Simulation summary

DFT (r2SCAN) run on PtAl₂ (platinum dialuminide) in Fm3̄m, fluorite structure, hydrostatically stretched to 2 GPa tension then sheared on (001) along [110], all other stresses relaxed, zero strain and stress at the stretched state (remark: past the first instability in r2SCAN) finished: enthalpy of deformation (14% strain in shear) = 50.7 meV per atom, enthalpy of deformation (17.5% strain in shear) = 77.0 meV per atom, enthalpy of deformation (21% strain in shear) = 106.5 meV per atom, enthalpy of deformation (24.5% strain in shear) = 140.2 meV per atom, enthalpy of deformation (28% strain in shear) = 177.6 meV per atom, enthalpy of deformation (31.5% strain in shear) = 218.5 meV per atom
DFT (r2SCAN) run on Ru (ruthenium) in Fm3̄m, relaxed [100] tensile loading at a fixed hydrostatic pressure of −2 GPa, stress and strain measured from equilibrium at that pressure finished: enthalpy per atom at 1% tensile strain relative to zero strain = 1.4 meV per atom, enthalpy per atom at 2.5% tensile strain relative to zero strain = 8.4 meV per atom, enthalpy per atom at 5% tensile strain relative to zero strain = 33.3 meV per atom
DFT (r2SCAN) run on TaAl₃ (tantalum trialuminide) in I4/mmm, D0₂₂ type, (001)[010] shear under 2 GPa hydrostatic tension held fixed, remaining stresses relaxed, stress and strain referred to the hydrostatically stretched state (remark: past the first instability in r2SCAN) finished: enthalpy of deformation (21% strain in shear) = 203.6 meV per atom, enthalpy of deformation (24.5% strain in shear) = 261.1 meV per atom, enthalpy of deformation (28% strain in shear) = 320.7 meV per atom, enthalpy of deformation (29.7% strain in shear) = 349.2 meV per atom, enthalpy of deformation (31.5% strain in shear) = 378.7 meV per atom, enthalpy of deformation (33.2% strain in shear) = 406.2 meV per atom
DFT (r2SCAN) run on GaSb (gallium antimonide) in F4̄3m, relaxed [100] tensile loading at a fixed hydrostatic pressure of −2 GPa, stress and strain measured from equilibrium at that pressure finished: enthalpy per atom at 15% tensile strain relative to zero strain = 123.6 meV per atom, enthalpy per atom at 17.5% tensile strain relative to zero strain = 164.6 meV per atom, enthalpy per atom at 20% tensile strain relative to zero strain = 209.5 meV per atom, enthalpy per atom at 22.5% tensile strain relative to zero strain = 257.4 meV per atom, enthalpy per atom at 25% tensile strain relative to zero strain = 307.1 meV per atom, enthalpy per atom at 27.5% tensile strain relative to zero strain = 358.3 meV per atom
DFT (r2SCAN) run on NbN in Fm-3m, under a constant hydrostatic tension of 2 GPa, in shear on (110) along [1-10], other stresses relaxed, stress and strain counted from the hydrostatic state (remark: in r2SCAN the structure is unstable, or nearly so, even before it's strained) finished: enthalpy of deformation (21% strain in shear) = 254.2 meV per atom
DFT (r2SCAN) run on RuSi in Pm-3m, under a constant hydrostatic pressure of 4 GPa, in tension along [111], other stresses relaxed, stress and strain counted from the hydrostatic state (remark: past the first instability in r2SCAN) finished: enthalpy per atom at 10% tensile strain relative to zero strain = 75.1 meV per atom, enthalpy per atom at 12.5% tensile strain relative to zero strain = 110.1 meV per atom, enthalpy per atom at 15% tensile strain relative to zero strain = 147.9 meV per atom, enthalpy per atom at 17.5% tensile strain relative to zero strain = 187.1 meV per atom, enthalpy per atom at 20% tensile strain relative to zero strain = 226.8 meV per atom, enthalpy per atom at 22.5% tensile strain relative to zero strain = 266.6 meV per atom
DFT (r2SCAN) run on AlAs (aluminum arsenide) in F4̄3m, [100] tensile test at a constant confining pressure of 4 GPa, other stresses relaxed, stress and strain measured from the hydrostatically compressed state finished: enthalpy per atom at 15% tensile strain relative to zero strain = 141.9 meV per atom, enthalpy per atom at 17.5% tensile strain relative to zero strain = 195.0 meV per atom, enthalpy per atom at 20% tensile strain relative to zero strain = 256.3 meV per atom, enthalpy per atom at 22.5% tensile strain relative to zero strain = 325.3 meV per atom, enthalpy per atom at 25% tensile strain relative to zero strain = 401.5 meV per atom
DFT (r2SCAN) run on CoAl (cobalt aluminide) in Pm3̄m, [100] tensile test at a constant confining pressure of 4 GPa, other stresses relaxed, stress and strain measured from the hydrostatically compressed state (remark: run without spin, though a magnetic state lies lower at the highest stress; past the first instability in r2SCAN) finished: enthalpy per atom at 27.5% tensile strain relative to zero strain = 301.5 meV per atom, enthalpy per atom at 30% tensile strain relative to zero strain = 341.3 meV per atom, enthalpy per atom at 32.5% tensile strain relative to zero strain = 383.9 meV per atom, enthalpy per atom at 35% tensile strain relative to zero strain = 430.0 meV per atom, enthalpy per atom at 37.5% tensile strain relative to zero strain = 479.7 meV per atom, enthalpy per atom at 40% tensile strain relative to zero strain = 533.1 meV per atom